Ba4Se3S in R-3m, at 600 K
functional: r2SCAN+rVV10
a-axis phonon thermal conductivity κ$_{ph}$: 2.6 W/(m·K)
lattice thermal conductivity along [010]: 2.6 W/(m·K)
phonon thermal conductivity parallel to c: 2.6 W/(m·K)

LaF3 in P-3c1, at 300 K
functional: r²SCAN
lattice thermal conductivity (k$_{L}$): 1.5 W/(m·K)
isotope-pure lattice thermal conductivity (LTC): 1.5 W/(m·K)
lattice thermal conductivity of a polycrystal with 100 nm grains: 1.4 W/(m·K)
lattice thermal diffusivity: 0.55 mm²/s
constant-volume heat capacity: 2.69 MJ/(m³ K)
heat-capacity-weighted anharmonic phonon linewidth as a percentage of frequency: 7.9
experiment: thermal conductivity = 5.4 W/(m K) (hexagonal, 250 K)